{"compound": "RbBr₂Cl", "space_group": "No. 123", "method": "HSE06", "theoretical smallest direct gap [eV]": 2.789}
{"compound": "ordered Ge₀.₅Sn₀.₅O", "space_group": "No. 129", "method": "HSE06", "theoretical smallest direct gap [eV]": 1.534}
{"compound": "NaLaHf₂O₆", "space_group": "No. 123", "method": "HSE06", "theoretical smallest direct gap [eV]": 5.296}
{"compound": "ordered Ga₀.₆Al₀.₄As", "space_group": "No. 44", "method": "HSE06@PBE", "theoretical smallest direct gap [eV]": 1.759, "observed": "Ga0.6Al0.4As (alloy, F-43m): band gap = 1.92 eV (film, 296 K, band-edge photoluminescence peak energy, composition by AES)"}